RPBE on r²SCAN geometries run on Ni2Si (dinickel silicide) (Pnma), Li solute, chemical potentials bounded by the elemental phases or spontaneous vacancy formation, competing compounds not considered (remark: not checked against measurements) finished: equilibrium activation energy of diffusion as an interstitial, from its most stable site (Ni-rich) = 3.81 eV, equilibrium activation energy of diffusion as an interstitial, from its most stable site (Si-rich) = 3.49 eV